Calculated properties

r2SCAN+rVV10 shifted to the HSE06 gap predicts that vanadium(V) oxyfluoride (VOF3) (space group Cm, No. 8) has a direct optical absorption onset E_onset at 1 μm⁻¹ of 5.02 eV, a theoretical absorption threshold measured from the band-gap energy of 0.17 eV, a direct optical absorption onset E_onset at 10 μm⁻¹ of 5.49 eV, a linear absorption coefficient (direct transitions, 589 nm) of 0.00 per μm and a photovoltaic efficiency limit of a 0.5 μm film from direct optical transitions of 0.0 %.

r2SCAN+U shifted to the HSE06 gap predicts that CuNi2O6Te (space group P1, No. 1) has a direct optical absorption onset E_onset at 1 μm⁻¹ of 2.99 eV, a theoretical absorption threshold measured from the band-gap energy of 0.05 eV, a direct optical absorption onset E_onset at 10 μm⁻¹ of 3.21 eV, a linear absorption coefficient (direct transitions, 589 nm) of 0.00 per μm and a photovoltaic efficiency limit of a 0.5 μm film from direct optical transitions of 4.0 %.

r2SCAN shifted to the HSE06 gap gives B6Ga4O15 (space group R3, No. 146) a direct optical absorption onset E_onset at 1 μm⁻¹ of 6.97 eV, a theoretical absorption threshold measured from the band-gap energy of 0.35 eV, a direct optical absorption onset E_onset at 10 μm⁻¹ of 8.12 eV, a linear absorption coefficient (direct transitions, 589 nm) of 0.00 per μm and a photovoltaic efficiency limit of a 0.5 μm film from direct optical transitions of 0.0 %.

r2SCAN shifted to the HSE06 gap gives GeO8Ti3 (space group C222, No. 21) a direct optical absorption onset E_onset at 1 μm⁻¹ of 4.20 eV, a theoretical absorption threshold measured from the band-gap energy of 0.24 eV, a direct optical absorption onset E_onset at 10 μm⁻¹ of 4.43 eV, a linear absorption coefficient (direct transitions, 589 nm) of 0.00 per μm and a photovoltaic efficiency limit of a 0.5 μm film from direct optical transitions of 0.0 %.

r2SCAN+U shifted to the HSE06 gap predicts that mangangordonite (MnAl2(PO4)2(OH)2·8H2O) has a direct optical absorption onset E_onset at 1 μm⁻¹ of 7.57 eV, a theoretical absorption threshold measured from the band-gap energy of 2.24 eV, a direct optical absorption onset E_onset at 10 μm⁻¹ of 8.35 eV, a linear absorption coefficient (direct transitions, 589 nm) of 0.00 per μm and a photovoltaic efficiency limit of a 0.5 μm film from direct optical transitions of 0.0 %.

r2SCAN+rVV10 shifted to the HSE06 gap gives AgBaS4Ta (space group P2_1/m, No. 11) a direct optical absorption onset E_onset at 1 μm⁻¹ of 3.15 eV, a theoretical absorption threshold measured from the band-gap energy of 0.19 eV, a direct optical absorption onset E_onset at 10 μm⁻¹ of 3.29 eV, a linear absorption coefficient (direct transitions, 589 nm) of 0.00 per μm and a photovoltaic efficiency limit of a 0.5 μm film from direct optical transitions of 2.9 %.

r2SCAN+rVV10 shifted to the HSE06 gap gives C10H12N2O3S (space group P-1, No. 2) a direct optical absorption onset E_onset at 1 μm⁻¹ of 3.24 eV, a theoretical absorption threshold measured from the band-gap energy of 0.06 eV, a direct optical absorption onset E_onset at 10 μm⁻¹ of 3.24 eV, a linear absorption coefficient (direct transitions, 589 nm) of 0.00 per μm and a photovoltaic efficiency limit of a 0.5 μm film from direct optical transitions of 2.5 %.

r2SCAN+rVV10 shifted to the HSE06 gap predicts that F2H4N2Sn (space group C2/m, No. 12) has a direct optical absorption onset E_onset at 1 μm⁻¹ of 5.99 eV, a theoretical absorption threshold measured from the band-gap energy of 1.26 eV, a direct optical absorption onset E_onset at 10 μm⁻¹ of 6.78 eV, a linear absorption coefficient (direct transitions, 589 nm) of 0.00 per μm and a photovoltaic efficiency limit of a 0.5 μm film from direct optical transitions of 0.0 %.

r2SCAN+rVV10 shifted to the HSE06 gap gives C13H7F4N (space group P2_1, No. 4) a direct optical absorption onset E_onset at 1 μm⁻¹ of 3.57 eV, a theoretical absorption threshold measured from the band-gap energy of 0.52 eV, a direct optical absorption onset E_onset at 10 μm⁻¹ of 3.58 eV, a linear absorption coefficient (direct transitions, 589 nm) of 0.00 per μm and a photovoltaic efficiency limit of a 0.5 μm film from direct optical transitions of 0.8 %.

r2SCAN shifted to the HSE06 gap gives GaO6ScZn3 (space group R3m, No. 160) a direct optical absorption onset E_onset at 1 μm⁻¹ of 3.43 eV, a theoretical absorption threshold measured from the band-gap energy of 0.03 eV, a direct optical absorption onset E_onset at 10 μm⁻¹ of 4.91 eV, a linear absorption coefficient (direct transitions, 589 nm) of 0.00 per μm and a photovoltaic efficiency limit of a 0.5 μm film from direct optical transitions of 1.5 %.

r2SCAN shifted to the HSE06 gap predicts that Cs2F4Pb (space group I4/mmm, No. 139) has a direct optical absorption onset E_onset at 1 μm⁻¹ of 4.54 eV, a theoretical absorption threshold measured from the band-gap energy of 0.01 eV, a direct optical absorption onset E_onset at 10 μm⁻¹ of 4.87 eV, a linear absorption coefficient (direct transitions, 589 nm) of 0.00 per μm and a photovoltaic efficiency limit of a 0.5 μm film from direct optical transitions of 0.0 %.

r2SCAN shifted to the HSE06 gap predicts that cesium hexafluoroosmate(V) (CsOsF6) (space group R-3m, No. 166) has a direct optical absorption onset E_onset at 1 μm⁻¹ of 3.84 eV, a theoretical absorption threshold measured from the band-gap energy of 0.00 eV, a direct optical absorption onset E_onset at 10 μm⁻¹ of 6.57 eV, a linear absorption coefficient (direct transitions, 589 nm) of 0.00 per μm and a photovoltaic efficiency limit of a 0.5 μm film from direct optical transitions of 0.1 %.

r2SCAN+rVV10 shifted to the HSE06 gap predicts that C4H6CuN6Na2O4 (space group P2/c) has a direct optical absorption onset E_onset at 1 μm⁻¹ of 3.06 eV, a theoretical absorption threshold measured from the band-gap energy of 0.01 eV, a direct optical absorption onset E_onset at 10 μm⁻¹ of 3.06 eV, a linear absorption coefficient (direct transitions, 589 nm) of 0.00 per μm and a photovoltaic efficiency limit of a 0.5 μm film from direct optical transitions of 2.2 %.

r2SCAN shifted to the HSE06 gap gives holmium arsenate (HoAsO4) (space group I4_1/amd, No. 141) (remark: 4f levels left out) a direct optical absorption onset E_onset at 1 μm⁻¹ of 6.42 eV, a theoretical absorption threshold measured from the band-gap energy of 0.35 eV, a direct optical absorption onset E_onset at 10 μm⁻¹ of 7.24 eV, a linear absorption coefficient (direct transitions, 589 nm) of 0.00 per μm and a photovoltaic efficiency limit of a 0.5 μm film from direct optical transitions of 0.0 %.

r2SCAN shifted to the HSE06 gap predicts that NaBaCuO2 (space group P2/c) has a direct optical absorption onset E_onset at 1 μm⁻¹ of 4.05 eV, a theoretical absorption threshold measured from the band-gap energy of 0.33 eV, a direct optical absorption onset E_onset at 10 μm⁻¹ of 4.58 eV, a linear absorption coefficient (direct transitions, 589 nm) of 0.00 per μm and a photovoltaic efficiency limit of a 0.5 μm film from direct optical transitions of 0.0 %.

r2SCAN shifted to the HSE06 gap gives silica (SiO2) (space group C2/m, No. 12) a direct optical absorption onset E_onset at 1 μm⁻¹ of 9.13 eV, a theoretical absorption threshold measured from the band-gap energy of 1.49 eV, a direct optical absorption onset E_onset at 10 μm⁻¹ of 9.49 eV, a linear absorption coefficient (direct transitions, 589 nm) of 0.00 per μm and a photovoltaic efficiency limit of a 0.5 μm film from direct optical transitions of 0.0 %.

r2SCAN+U shifted to the HSE06 gap predicts that BrCe3O4 (space group Cmcm, No. 63) has a direct optical absorption onset E_onset at 1 μm⁻¹ of 3.22 eV, a theoretical absorption threshold measured from the band-gap energy of 0.37 eV, a direct optical absorption onset E_onset at 10 μm⁻¹ of 6.49 eV, a linear absorption coefficient (direct transitions, 589 nm) of 0.00 per μm and a photovoltaic efficiency limit of a 0.5 μm film from direct optical transitions of 3.0 %.

r2SCAN+rVV10 shifted to the HSE06 gap predicts that PtC10N2H8Cl4 (space group P-1) has a direct optical absorption onset E_onset at 1 μm⁻¹ of 3.75 eV, a theoretical absorption threshold measured from the band-gap energy of 0.25 eV, a direct optical absorption onset E_onset at 10 μm⁻¹ of 4.04 eV, a linear absorption coefficient (direct transitions, 589 nm) of 0.00 per μm and a photovoltaic efficiency limit of a 0.5 μm film from direct optical transitions of 0.5 %.

r2SCAN+rVV10 shifted to the HSE06 gap gives Tl(NH3)2Cl (space group C2/c) a direct optical absorption onset E_onset at 1 μm⁻¹ of 4.57 eV, a theoretical absorption threshold measured from the band-gap energy of 0.19 eV, a direct optical absorption onset E_onset at 10 μm⁻¹ of 4.75 eV, a linear absorption coefficient (direct transitions, 589 nm) of 0.00 per μm and a photovoltaic efficiency limit of a 0.5 μm film from direct optical transitions of 0.0 %.

r2SCAN shifted to the HSE06 gap gives rhombohedral holmium oxyfluoride (remark: 4f levels left out) a direct optical absorption onset E_onset at 1 μm⁻¹ of 6.78 eV, a theoretical absorption threshold measured from the band-gap energy of 0.02 eV, a direct optical absorption onset E_onset at 10 μm⁻¹ of 7.81 eV, a linear absorption coefficient (direct transitions, 589 nm) of 0.00 per μm and a photovoltaic efficiency limit of a 0.5 μm film from direct optical transitions of 0.0 %.

r2SCAN shifted to the HSE06 gap gives LaB2O4Cl (space group P-1) a direct optical absorption onset E_onset at 1 μm⁻¹ of 6.69 eV, a theoretical absorption threshold measured from the band-gap energy of 0.03 eV, a direct optical absorption onset E_onset at 10 μm⁻¹ of 7.11 eV, a linear absorption coefficient (direct transitions, 589 nm) of 0.00 per μm and a photovoltaic efficiency limit of a 0.5 μm film from direct optical transitions of 0.0 %.

r2SCAN+rVV10 shifted to the HSE06 gap gives vanadyl phosphate (VO(PO4)) (space group C2/m, No. 12) a direct optical absorption onset E_onset at 1 μm⁻¹ of 3.66 eV, a theoretical absorption threshold measured from the band-gap energy of 0.31 eV, a direct optical absorption onset E_onset at 10 μm⁻¹ of 3.78 eV, a linear absorption coefficient (direct transitions, 589 nm) of 0.00 per μm and a photovoltaic efficiency limit of a 0.5 μm film from direct optical transitions of 0.6 %.

r2SCAN+rVV10 shifted to the HSE06 gap gives C14H20N2O (space group P-1, No. 2) a direct optical absorption onset E_onset at 1 μm⁻¹ of 5.33 eV, a theoretical absorption threshold measured from the band-gap energy of 0.09 eV, a direct optical absorption onset E_onset at 10 μm⁻¹ of 5.42 eV, a linear absorption coefficient (direct transitions, 589 nm) of 0.00 per μm and a photovoltaic efficiency limit of a 0.5 μm film from direct optical transitions of 0.0 %.

r2SCAN+U shifted to the HSE06 gap predicts that CdF8Ni2Zn (space group Cmmm, No. 65) has a direct optical absorption onset E_onset at 1 μm⁻¹ of 6.38 eV, a theoretical absorption threshold measured from the band-gap energy of 0.99 eV, a direct optical absorption onset E_onset at 10 μm⁻¹ of 6.76 eV, a linear absorption coefficient (direct transitions, 589 nm) of 0.00 per μm and a photovoltaic efficiency limit of a 0.5 μm film from direct optical transitions of 0.0 %.